1. trigonal Al6CuNiPt2(11-20) surface (P3m1), 4.1 Å film: SevenNet-0 (machine-learned potential) surface energy γ 1.2 J m⁻²
2. orthorhombic Ga2BAs2Sb (Imm2): PET-MAD-S 1.6 (machine-learned potential) volume per atom 21 Å³ per atom